{"formula": "orthorhombic FeO4Sb", "sg": "Cmmm", "case": "element: Fe", "xc": "PBEsol+U+V (U and V by linear response)", "PBEsol+U+V max. site moment [μ_B]": 3.96}
{"formula": "trigonal Cr3Cs4Fe2Li3O16", "sg": "P3", "case": "element: Fe", "xc": "PBEsol+U+V (U and V by linear response)", "PBEsol+U+V max. site moment [μ_B]": 3.54}
{"formula": "orthorhombic GdMn2O5", "sg": "Pbam", "case": "element: Mn", "xc": "PBEsol+U+V (U and V by linear response)", "PBEsol+U+V max. site moment [μ_B]": 6.82}